PBEsol predicts that ordered Ba0.75Sr0.25F2 in Pm-3m has a density of 4.906 g/cm³, a mean distance to the nearest neighbour of 2.568 Å, a lattice constant a of 6.042 Å, a mean distance from Ba to its 8 nearest neighbours of 2.641 Å and a mean distance from Sr to its 8 nearest neighbours of 2.544 Å.
LDA gives neutral interstitial Cu in PbSeSnTe in P4/nmm (simulation box of 32 atoms) a calculated gap between filled and empty levels of 0.000 eV.
PBEsol+U gives Ag6BrClCr2O8 in P4mm a volume of 15.8 Å³ per atom.
LDA gives a substitutional O impurity at the N site (site 1 of 3) in ordered Hf0.4Ti0.6N in C2/m (site fraction 1/15) a density of states within about 0.4 eV of the Fermi level of 0.393 states/eV per atom.